According to rVV10, V2S3Te (space group P3m1) has a magnetic moment of 0.3 μB per atom.